Computed values

When triclinic C24H32Cl12N6O2Pd3 (P-1) is calculated with r²SCAN+rVV10, the principal EFG component Vzz at the O site is 16.6 ×10²¹ V/m², the (Vxx − Vyy)/Vzz at the O site is 0.96, the abs(CQ) for O is 10.3 MHz and the highest nuclear quadrupole resonance frequency of oxygen is 2.74 MHz. We ran r²SCAN on tetragonal NiPd4Zn5 (P4/mmm) and found that its N_3d(EF) of Ni in states/(eV·Ni atom) is 0.51, its N_4d(EF) of Pd in states/(eV·Pd atom) is 0.19 and its N_3d(EF) of Zn in states/(eV·Zn atom) is 0.007.